* BaTeI (Immm): PET-MAD-S 1.6 (machine-learned potential) lowest optical phonon frequency at Γ (imaginary shown as negative) 31.86 cm-1
* MgAs2O6 (#162), uniaxial [11-20] strain of -2.4%: r²SCAN lowest optical phonon frequency at Γ (imaginary shown as negative) 196.3 cm-1
* Ba2Rh (P-3m1), on the lattice of Ba2Au: HISS+SOC lowest optical phonon frequency at Γ (imaginary shown as negative) 15.76 cm-1
* Na3MnH6 (#148), (11-20)-plane biaxial strain: -3.6%, cell clamped out of plane: GGA-PBEsol lowest optical phonon frequency at Γ (imaginary shown as negative) -78.70 cm-1